Simulation summary

a-InGaZnO4 at a low density of 5.53 g/cm³, Ga atom (with a share of the trapped electrons; neighbours O at 1.85, 1.86 and 1.88 Å; nearest metal In at 2.69 Å; 1.16 Å from the defect) at an O vacancy (charge 0; the missing O was bonded to 2 In and 1 Ga; nearest metals Ga at 1.2 Å, In at 1.8 Å, In at 2.6 Å, Ga at 3.3 Å and Zn at 3.6 Å); LAK ΔSCF on r2SCAN geometries (remark: not checked against measurements; a learned potential made the glass); Ga 2p binding energy relative to the average for gallium in the defect-free film: -0.87 eV